PET-OMat-S (machine-learned potential) run on WNi6In (space group #123) finished: E_form = -0.09 eV atom⁻¹
MS2 run on ScRhAu2 (space group #123) finished: E_form = -0.72 eV atom⁻¹